Calculated properties

Crystal, Symmetry, Case, Method, Remark, Result
hexagonal intermetallic BaNi4Ga6, #187, "neutral H in an interstitial position, simulation box of 33 atoms", DFT-PBEsol, -, DOS near EF (about ±0.4 eV) 0.409 states/eV per atom
monoclinic ordered In0.625Ga0.375Te0.5Se0.5, #8, "two-dimensional structure, 2-layer stack", DFT (LDA), -, me* 0.28 m_e
monoclinic intermetallic Mg7In, #12, "Zn at the In position, 1/4 substitution", MS-B86bl, -, DOS near EF (about ±0.4 eV) 0.410 states/eV per atom
tetragonal Ge4Si3, #119, "neutral missing Si atom (site 1 of 3), 70-atom cell, Si-rich growth conditions", DFT-r2SCAN, doubtful, defect formation enthalpy ΔHf 3.53 eV
rhombohedral ordered MgSe0.25Te0.75(11-20) surface, #160, film thickness 4.5 Å, PET-MAD-S 1.6 (machine-learned potential), -, surface energy per unit area 0.32 J/m^2
monoclinic intermetallic Ni8Cu3, #12, -, DFT-PBEsol, -, net magnetization 0.35 Bohr magnetons per atom
monoclinic barium magnesium aluminum arsenide (Ba2MgAl2As4), #12, "(010) face, film thickness 8.1 Å", DFT-PBEsol, -, surface energy per unit area 0.87 J/m^2
tetragonal intermetallic TaNi6In, #123, "Mn at the Ni position (next to 2 In, 8 Ni and 2 Ta), 1/24 substitution", MACE-MPA-0 (machine-learned potential), -, energy of substitution 0.65 eV
tetragonal CuHg2BS4, #82, "Zn at the Hg position (site 1 of 2), 1/8 substitution", r2SCAN+D3(BJ)-ATM, -, calculated widest band gap in the vicinity of the Fermi level 0.600 eV; calculated E_LUMO − E_HOMO 0.600 eV
orthorhombic intermetallic FePd3Cu(001) surface, #63, film thickness 5.8 Å, DFT-r2SCAN, -, E_vac − EF 4.68 eV
cubic intermetallic AgCu4Sn, #216, "neutral missing Cu atom, simulation box of 24 atoms", MS-PBEl, -, DOS near EF (about ±0.4 eV) 0.378 states/eV per atom
cubic intermetallic MgZrCo4, #216, "Sn at the Mg position, 1/4 substitution", DFT-PBEsol, -, energy of substitution -0.09 eV
orthorhombic potassium titanium arsenide (K2TiAs2), #72, "Nb at the Ti position, 1/6 substitution", AM05, -, net magnetic moment of the simulation cell (spin only) 1 μ_B; maximum local spin moment 0.347 μ_B
orthorhombic yttrium nickel boride (Y2Ni3B6), #65, -, SevenNet-l3i5 (machine-learned potential), -, modulus of rigidity (Hill average) 104.0 GPa; VRH Young's modulus 259.9 GPa; Poisson's ratio (Voigt–Reuss–Hill average) 0.250; longitudinal wave velocity of the polycrystalline aggregate 7.234 km s⁻¹; vt (polycrystal) 4.176 km s⁻¹; elastic-constant Debye temperature TD 628.3 K
tetragonal magnesium lanthanum palladium silicide (MgLaPdSi2), #119, "Sn at the Si position, 1/10 substitution", r2SCAN+SOC, doubtful: it includes the strain energy of another functional's geometry, energy of substitution 0.38 eV
tetragonal intermetallic TiPd3Zn2(101) surface, #123, film thickness 11.0 Å, PET-OMat-S (machine-learned potential), -, surface energy per unit area 1.48 J/m^2
Ga2PBi, I-42d, "neutral P-on-Bi antisite, 32-atom cell, from the pure elements", r2SCAN+D3(BJ)-ATM+SOC, doubtful: it includes the strain energy of another functional's geometry, defect formation enthalpy ΔHf -0.53 eV
cubic tantalum aluminum carbide (Ta3Al2C), #213, "Zn at the Al position, 1/8 substitution", MS1, -, energy of substitution 0.12 eV
rutile-type ruthenium dioxide(110) surface, -, film thickness 9.5 Å, DFT-PBEsol, -, DOS near EF (about ±0.2 eV) 0.710 states/eV per atom
IrIn2, Fm-3m, "neutral In interstitial, 24-atom cell, Ir-rich", PET-OMat-S (machine-learned potential), -, defect formation enthalpy ΔHf 1.37 eV
cubic intermetallic TiMoMn4, #216, "Cd at the Mn position, 1/16 substitution", optB86b-vdW, -, DOS near EF (about ±0.4 eV) 1.385 states/eV per atom
wolframite-type magnesium molybdate, -, -, MACE-MPA-0+D3(BJ) (machine-learned potential), -, bulk modulus B 134 GPa
monoclinic Pb5S2I6, #12, "two-dimensional structure, thickness 1 layer", r2SCAN+rVV10, -, ionization energy 6.15 eV
tetragonal Ag2Co6CuIrAl6, #107, -, DFT (LDA), -, DOS near EF (about ±0.4 eV) 0.888 states/eV per atom; spin polarisation in the vicinity of the Fermi level -43.54 %; maximum local spin moment 1.490 μ_B
Cu3Au-type TaIr3, -, "Mn at the Ta position, 1/8 substitution", PET-OMat-S (machine-learned potential), -, energy of substitution 2.20 eV
cubic BaFeO3, Pm-3m, "Cr substituting for Fe, 1 in 7", DFT-PBEsol, -, DOS near EF (about ±0.4 eV) 0.260 states/eV per atom; spin polarisation in the vicinity of the Fermi level -35.25 %; net magnetic moment of the simulation cell (spin only) 21.25 μ_B; maximum local spin moment 3.084 μ_B
rhombohedral intermetallic BaPdZn2, #160, -, DFT-HSE06, -, calculated band gap 0.00 eV
rhombohedral barium calcium bismuth oxide (Ba2CaBiO6), #148, "neutral missing Ba atom, simulation box of 30 atoms", rev-vdW-DF2, -, DOS near EF (about ±0.4 eV) 0.976 states/eV per atom
monoclinic intermetallic Co5Cu, #6, -, DFT-r2SCAN, -, unit cell dimension a 2.477 angstrom; lattice parameter b 4.037 angstrom; lattice constant c 6.598 angstrom; density 9.182 g/cm3; mean nearest-neighbour distance 2.455 angstrom; average nearest-neighbor distance around Cu (CN = 12) 2.493 angstrom
monoclinic titanium vanadium carbide (Ti5V3C4), #8, "neutral missing C atom (site 1 of 4), 36-atom supercell, referenced to the pure elements", DFT-r2SCAN, -, defect formation enthalpy ΔHf 2.87 eV
orthorhombic lanthanum palladium silicide (LaPdSi), #43, -, BEEF-vdW, -, DOS near EF (about ±0.4 eV) 0.666 states/eV per atom
rhombohedral intermetallic Ca3La2, #166, -, DFT-PBEsol, -, DOS near EF (about ±0.2 eV) 1.378 states/eV per atom; modulus of rigidity (Hill average) 10.29 GPa; VRH Young's modulus 26.62 GPa; stiffness matrix element C11 40.82 GPa; stiffness matrix element C12 17.37 GPa; stiffness matrix element C13 7.81 GPa